Task: estimate the optB88-vdW on rev-vdW-DF2 geometries result for an ordered monolayer of the phosphonic acid C8H19O3P (R-PO(OH)2 → RPO3H* + ½ H2, R = octyl) on Ru(0001) (clean surface) (coverage 4.54 molecules nm⁻², 2 per surface cell) (remark: not checked against measurements; noisy by about 0.05 eV).
Answer: work function of the unfunctionalized surface 5.32 eV

Task: estimate the optB88-vdW on rev-vdW-DF2 geometries result for an ordered monolayer of the carboxylic acid C11H5F17O2 (R-COOH → RCOO* + ½ H2, R = 1H,1H,2H,2H-perfluorodecyl) on Cu(111) (clean surface) (coverage 3.04 molecules nm⁻², 1 per surface cell) (remark: not checked against measurements; noisy by about 0.05 eV).
Answer: work function of the unfunctionalized surface 5.06 eV

Q: What does r2SCAN+rVV10 on rev-vdW-DF2 geometries give for an ordered monolayer of the thiol C11H25NS (R-SH → RS* + ½ H2, R = 11-aminoundecyl) on Au(111) (clean surface) (coverage 3.92 molecules nm⁻², 2 per surface cell) (remark: not checked against measurements; without the herringbone reconstruction)?
A: The work function of the unfunctionalized surface is 5.30 eV.

Task: estimate the optB88-vdW on rev-vdW-DF2 geometries result for an ordered monolayer of the thiol C6H6S (R-SH → RS* + ½ H2, R = phenyl) on bare Ag(111) (3.97 molecules per nm², 2 per cell) (remark: not checked against measurements; noisy by about 0.05 eV).
Answer: work function of the unfunctionalized surface 4.81 eV

Q: What does optB88-vdW on rev-vdW-DF2 geometries give for an ordered monolayer of the thiol C12H26S (R-SH → RS* + ½ H2, R = dodecyl) on Ir(111) (clean surface) (coverage 5.24 molecules nm⁻², 1 per surface cell) (remark: not checked against measurements; noisy by about 0.05 eV)?
A: The work function of the unfunctionalized surface is 5.77 eV.

Task: estimate the r2SCAN+rVV10 on rev-vdW-DF2 geometries result for an ordered monolayer of the carboxylic acid C3H6O2 (R-COOH → RCOO* + ½ H2, R = ethyl) on W(110) (clean surface) (coverage 3.54 molecules nm⁻², 1 per surface cell) (remark: not checked against measurements).
Answer: work function of the unfunctionalized surface 5.01 eV

Task: estimate the optB88-vdW on rev-vdW-DF2 geometries result for an ordered monolayer of the amine C12H27N (R-NH2 → RNH2*, R = dodecyl) on bare Mo(110) (3.58 molecules per nm², 1 per cell) (remark: not checked against measurements; noisy by about 0.05 eV).
Answer: work function of the unfunctionalized surface 4.85 eV

Task: estimate the rev-vdW-DF2 result for an ordered monolayer of the carboxylic acid C9H18O2 (R-COOH → RCOO* + ½ H2, R = octyl) on Ta(110) (clean surface) (coverage 5.21 molecules nm⁻², 2 per surface cell) (remark: not checked against measurements).
Answer: work function of the unfunctionalized surface 5.02 eV

Task: estimate the optB88-vdW on rev-vdW-DF2 geometries result for an ordered monolayer of the carboxylic acid C11H5F17O2 (R-COOH → RCOO* + ½ H2, R = 1H,1H,2H,2H-perfluorodecyl) on clean (100) facet of TiN (coverage 3.2 molecules nm⁻², 2 per surface cell) (remark: not checked against measurements; noisy by about 0.05 eV).
Answer: work function of the unfunctionalized surface 3.19 eV